Computed values

Task: estimate the r2SCAN+U+rVV10 result for the NaCo2O4 (001) surface (P21/m, monoclinic).
Answer: IP 2.73 eV

Q: What does r2SCAN+rVV10 give for the (102) surface of Ca5Ag2Sb (I4/mcm)?
A: The surface formation energy is 0.69 J m⁻².

Task: estimate the r²SCAN result for Ta5FeRu6 (Immm, orthorhombic).
Answer: K0 259 GPa

Q: What does r²SCAN give for the Li7AsO2 (110) surface (Fd-3m, cubic) (same facet, different termination) (remark: perhaps lowered by a distortion)?
A: The surface formation energy is 1.04 J m⁻².

Task: estimate the r²SCAN result for the CaReO4 (110) surface (Cmcm, orthorhombic).
Answer: r2SCAN E_ads(H2, molecular) -0.12 eV

Q: What does r²SCAN give for AgCuSe (C2/m)?
A: The magnetization M is 0.00 μ_B/atom.

Task: estimate the r2SCAN+rVV10 result for AgHBrF (Cmc21).
Answer: volume per atom 17.2 Å³/atom

Q: What does a search for hops corrected in HSE06 (with a learned potential, which alone relaxed some or all structures) give for MgNi2O3 (Fm-3m) (ion: O, by: vacancy, directions: 1) (remark: here with no correction for the supercell's size)?
A: The O vacancy migration barrier along the lowest-energy path (HSE06) is 2.70 eV.